Computed values

## third intermediate in the aqueous cleavage of the Si-N bond of SiF3-NHSi(OH)3 (a cluster model of silicon nitride) by HF with H3O⁺, 3 further explicit waters, etchant at 1 mol/L, its parts already together, associative path; at this point: adduct
B3LYP-D4/C-PCM results
Si–N distance to the leaving group: 1.969 Å
Si–O distance to the incoming group: 1.882 Å
bond angle between the newly attached and departing groups: 86 °

## fourth intermediate in the aqueous cleavage of the Si-N bond of Si(NH2)3-NHSiF3 (a cluster model of silicon nitride) by HF with H3O⁺, 3 further explicit waters, etchant at 1 mol/L, its parts already together, associative path; at this point: adduct
B3LYP-D4/C-PCM results
Si–N distance to the leaving group: 1.800 Å

## Si(NHSiH₃)₂(NH₂)-NHSiH₃ (silicon nitride cluster model) + OH⁻ in water at the first intermediate of Si-N cleavage, 3 further explicit waters, etchant at 1 mol/L, associative path; at this point: adduct
B3LYP-D4/C-PCM results
Si–N distance to the leaving group: 1.760 Å
Si–O distance to the incoming group: 1.863 Å
bond angle between the newly attached and departing groups: 86 °

## the first transition state in the aqueous cleavage of the Si-N bond of Si(NHSiH3)2F-NHSiH3 (a cluster model of silicon nitride) by HF with acetic acid, 3 further explicit waters, etchant at 1 mol/L, its parts already together, associative path; at this point: Si-F forms
B3LYP-D4/C-PCM results
Si–N distance to the leaving group: 1.735 Å
magnitude of the imaginary wavenumber: 77 cm-1
internuclear distance of the nascent Si–F bond: 2.444 Å
angle between the incoming and leaving groups at the reaction center: 80 °

## gas-phase ligand exchange SiH2Cl2 + Al(N(CH3)2)3 → SiHCl2N(CH3)2 + AlH(N(CH3)2)2
ωB97X-D3(BJ) results
Si–N internuclear separation for the new bond in the first-listed product: 1.69 Å
Mayer bond order (MBO) of the newly formed Si–N bond in the first product: 1.24
Hirshfeld stockholder charge on the first product's silicon atom: 0.37 e
new Al–H bond length in the second product: 1.58 Å
second-product Mayer bond order for the newly created Al–H bond: 0.98
partial atomic charge of aluminum in the second product (Hirshfeld method): 0.53 e

## gaseous Si(NCO)3⁻, singlet, anion of: tris(isocyanato)silicon
ωB97X-D3(BJ) results
Si(center)–N(ligand) distance: 1.816 Å
θ(N–Si–N): 96 °

## the second transition state in the aqueous cleavage of the Si-N bond of Si(NH2)3-NH2 (a cluster model of silicon nitride) by HF, 3 further explicit waters, etchant at 1 mol/L, associative path; at this point: Si-N breaks
B3LYP-D4/C-PCM results
Si–N distance to the leaving group: 2.879 Å
magnitude of the imaginary wavenumber: 82 cm-1

## transition state of the gas-phase reaction Si(CH3)2(N(CH3)2)2 + SiCl(OSiH3)3 → SiCl(CH3)2(N(CH3)2) + Si(OSiH3)3(N(CH3)2), singlet path; second reactant: a molecular model of a chloride; surface modeled: silica
ωB97X-D3(BJ) results
distance between the Si and N atoms of the bond being made: 1.77 Å
MBO(Si···N) for the bond being formed: 0.95

## second intermediate in the aqueous cleavage of the Si-N bond of Si(OSiH3)2(NH2)-NHSiH3 (a cluster model of silicon oxynitride) by HF with H3O⁺, 3 further explicit waters, etchant at 1 mol/L, its parts already together, associative path; at this point: adduct
B3LYP-D4/C-PCM results
Si–N distance to the leaving group: 1.942 Å
Si–F distance to the incoming group: 1.642 Å
bond angle between the newly attached and departing groups: 87 °

## second transition state in the aqueous cleavage of the Si-N bond of Si(OSiH3)2(NH2)-NHSiH3 (a cluster model of silicon oxynitride) by HF, 3 further explicit waters, etchant at 1 mol/L, associative path; at this point: Si-O forms
B3LYP-D4/C-PCM results
Si–N distance to the leaving group: 1.739 Å
magnitude of the imaginary wavenumber: 46 cm-1
internuclear distance of the nascent Si–O bond: 2.530 Å
angle between the incoming and leaving groups at the reaction center: 172 °

## third intermediate in the aqueous cleavage of the Si-N bond of Si(OH)3-NH2 (a cluster model of silicon nitride) by F⁻, 4 further explicit waters, etchant at 1 mol/L, associative path; at this point: adduct
B3LYP-D4/C-PCM results
Si–N distance to the leaving group: 2.013 Å
Si–F distance to the incoming group: 1.733 Å
bond angle between the newly attached and departing groups: 172 °

## reactant complex of the gas-phase ligand exchange Cu(iPr-amd) + SiH2Cl2 → CuCl + SiH2ClN(C(CH3)(NCH(CH3)2))(CH(CH3)2), singlet; iPr-amd: N,N'-diisopropylacetamidinate
ωB97X-D3(BJ) results
r_Si–N (bond formed during the reaction): 3.66 Å
silicon-nitrogen bond order from Mayer analysis for the bond that the reaction forms: 0.05

## first intermediate formed when water, aided by H₃PO₄, cleaves the Si-N bond of the silicon nitride model cluster Si(NH₂)₃-NHSiH₃ in aqueous solution, 3 further explicit waters, etchant at 1 mol/L, associative path; at this point: adduct
B3LYP-D4/C-PCM results
Si–N distance to the leaving group: 1.770 Å
Si–O distance to the incoming group: 1.883 Å
bond angle between the newly attached and departing groups: 89 °

## the transition state of the gas-phase reaction HN(CH3)2 + Si(OH)(OSiH3)3 → H2O + Si(OSiH3)3(N(CH3)2), singlet path, step 1 of 2; second reactant: a molecular model of a lone silanol; surface modeled: silica
ωB97X-D3(BJ) results
r_Si–N (bond formed during the reaction): 1.87 Å
silicon-nitrogen bond order from Mayer analysis for the bond that the reaction forms: 0.81

## fifth transition state in the aqueous cleavage of the Si-N bond of Si(NH2)2(OH)-NHSiH3 (a cluster model of silicon nitride) by H2SO4, 3 further explicit waters, etchant at 1 mol/L, its parts already together, associative path; at this point: Si-O forms
B3LYP-D4/C-PCM results
Si–N distance to the leaving group: 1.896 Å
magnitude of the imaginary wavenumber: 81 cm-1
internuclear distance of the nascent Si–O bond: 2.652 Å
angle between the incoming and leaving groups at the reaction center: 70 °

## transition state of the gas-phase reaction Si(CH3)3(N(CH3)2) + SiH(NH2)3 → SiH(CH3)3 + Si(NH2)3(N(CH3)2), singlet path; second reactant: a molecular model of a hydride on nitride; surface modeled: silicon nitride
ωB97X-D3(BJ) results
interatomic distance R(Si-N) of the cleaving bond: 2.08 Å
Si-N Mayer bond order (breaking bond): 0.52
interatomic distance R(Si-H) of the cleaving bond: 1.90 Å
Si-H Mayer bond order (breaking bond): 0.25
distance between the Si and H atoms of the bond being made: 1.60 Å
MBO(Si···H) for the bond being formed: 0.66